First-principles data

We ran r2SCAN on HSE06 geometries on substitutional Fe on the Si site in β-silicon nitride (P63/m, No. 176) (charge -1, spin 5/2, about Cs symmetry, nucleus: N with 2 Si at 1.69 Å and 1 Fe at 1.90 Å, 1.9 Å from the atom with the most spin) and found that its quadrupole coupling eQVzz/h of ¹⁴N is -1.30 MHz and its net spin on the atom (in its Voronoi cell) is 0.194 electrons.